formula, symmetry, system, functional, result
In2GaAl2N5, Imm2, -, PET-OMat-S (machine-learned potential), shear modulus (Hill average) 85.97 GPa; Young's modulus (Hill average) 216.8 GPa; Poisson's ratio (Hill average) 0.261; Vickers hardness (empirical estimate) 12.98 GPa; longitudinal speed of sound in a polycrystal 6.966 km/s; transverse speed of sound in a polycrystal 3.962 km/s
VS2, P63/mmc, "neutral S vacancy, 24-atom cell, S-rich", PBE+D3(BJ), formation energy 2.02 eV
monoclinic ordered AlAs₀.₂₅P₀.₅Sb₀.₂₅, "Cm, no. 8", -, DFT (PBE), mean distance from As to its 4 nearest neighbours 2.500 Å; mean distance from P to its 4 nearest neighbours 2.411 Å
monoclinic Bi₂Ti₄O₁₁ (bismuth tetratitanate), "C2/m, no. 12", -, DFT (PBE), lattice constant a 14.93 Å; lattice constant b 3.791 Å; lattice constant c 10.32 Å